Computed values

delafossite PtCoO2, (0001)-plane biaxial strain: +1.2%
functional: HSE06 hybrid DFT
density of states N(E) averaged over approximately EF ± 0.2 eV: 0.059 states/eV per atom
strain energy: 4.534 meV atom⁻¹
average in-plane normal stress (+ tensile, − compressive): 5.822 GPa

Mn1 Ni2 Sc2 Sn1 (P-3m1, #164)
functional: r²SCAN+rVV10
density of states N(E) averaged over approximately EF ± 0.2 eV: 0.502 states/eV per atom
spin polarisation near the Fermi level: 12.25 %
highest spin magnetic moment among all atomic sites: 4.096 μB

Cr1 Rh4 (I4/m, #87)
functional: WC
density of states N(E) averaged over approximately EF ± 0.2 eV: 1.054 states/eV per atom
spin polarisation near the Fermi level: 19.45 %
highest spin magnetic moment among all atomic sites: 1.967 μB

La2 Zn1 (C2/c, #15)
functional: GGA-PBEsol
density of states N(E) averaged over approximately EF ± 0.2 eV: 1.214 states/eV per atom
orientationally averaged unscreened plasma frequency: 3.743 eV
product of resistivity and electron mean free path, averaged over directions: 13.50 10⁻¹⁶ Ω m²

ordered W2.5Mo0.5Si (P-4m2, #115), same cell size and shape as V5MoSi2
functional: r2SCAN meta-GGA
density of states N(E) averaged over approximately EF ± 0.2 eV: 0.358 states/eV per atom

Pd2InAl (P4/mmm)
functional: GGA-PBEsol
density of states N(E) averaged over approximately EF ± 0.2 eV: 0.327 states/eV per atom
average electron speed at the Fermi level: 8.651 10⁵ m/s
GH: 45.90 GPa
VRH Young's modulus: 124.8 GPa
C11: 189.5 GPa
C12: 132.5 GPa

Au1 Ge1 Te4 (C2/m, #12), ε_biax = +2.4% in the (010) plane, all other strains zero
functional: BEEF-vdW
density of states N(E) averaged over approximately EF ± 0.2 eV: 0.575 states/eV per atom
strain energy: 5.353 meV atom⁻¹
average in-plane normal stress (+ tensile, − compressive): 1.089 GPa

Ga1 Mo6 Sb1 (Pm-3, #200)
functional: r2SCAN meta-GGA
density of states N(E) averaged over approximately EF ± 0.2 eV: 0.486 states/eV per atom

Ge4 Pb3 Si1 (R3m, #160), same cell size and shape as Sn3SiGe4
functional: r2SCAN meta-GGA
density of states N(E) averaged over approximately EF ± 0.2 eV: 0.234 states/eV per atom

Hf4 In1 Nb4 Zn1 (Cmmm, #65)
functional: r²SCAN+rVV10
density of states N(E) averaged over approximately EF ± 0.2 eV: 0.925 states/eV per atom

Ag1 O2 Sr1 (P4/mmm, #123), uniaxially strained by +1.6% along [001], zero transverse strain
functional: r²SCAN+D4
density of states N(E) averaged over approximately EF ± 0.2 eV: 0.150 states/eV per atom
strain energy: 1.656 meV atom⁻¹
uniaxial normal stress (compression negative): 2.220 GPa

ordered GaTe0.5Se0.5 (R-3m, #166), +4.5% [11-20]/[1-100] shear strain
functional: DFT-LDA
density of states N(E) averaged over approximately EF ± 0.2 eV: 0.400 states/eV per atom
average electron speed at the Fermi level: 9.392 10⁵ m/s

monoclinic NiTi, +3.6% [100]/[010] shear strain
functional: r2SCAN meta-GGA
density of states N(E) averaged over approximately EF ± 0.2 eV: 0.511 states/eV per atom
average electron speed at the Fermi level: 2.632 10⁵ m/s
strain energy: 5.104 meV atom⁻¹
shear stress σs: 3.332 GPa

Mg2 N2 Ni1 (C2/m, #12), (001)-plane biaxial strain: -1.5%
functional: vdW-DF-cx
density of states N(E) averaged over approximately EF ± 0.2 eV: 0.223 states/eV per atom

Nb5 Ta4 (P-3m1, #164)
functional: HISS
density of states N(E) averaged over approximately EF ± 0.2 eV: 1.185 states/eV per atom

Ag1 Ga1 Zr2 (P4/mmm, #123)
functional: r2SCAN meta-GGA
density of states N(E) averaged over approximately EF ± 0.2 eV: 0.819 states/eV per atom
average electron speed at the Fermi level: 3.852 10⁵ m/s